DFT results

With PET-OMAD-S (machine-learned potential), we obtain for Ba6S5 (C2/m) a bulk modulus of 36 GPa. Calculations on AlInSe2 (P4/mmm) (1 + 1 superlattice) with HSE06 yield a bulk modulus of 63 GPa. Calculations on SrPt3C (P4mm) with PET-OMAD-S (machine-learned potential) yield a bulk modulus of 166 GPa. Calculations on ordered Mo1.5W1.5Si (R32) (1 + 1 superlattice) with PET-OMat-S (machine-learned potential) yield a bulk modulus of 264 GPa. Calculations on LiSeAsS (Pm) with LDA yield a bulk modulus of 42 GPa. Calculations on Ca2PN3 (Cmc21) with SevenNet-0 (machine-learned potential) yield a bulk modulus of 118 GPa. With HSE06, we obtain for TiNbAl2 (P4/mmm) (3 + 3 superlattice) a bulk modulus of 140 GPa. With MACE-MPA-0 (machine-learned potential), we obtain for SrGa3Al (I4mm) a bulk modulus of 42 GPa.